First-principles data

gamma-Nb4N3 (I4/mmm, no. 139) by HSEsol → density of states within about 0.4 eV of the Fermi level 0.304 states/eV per atom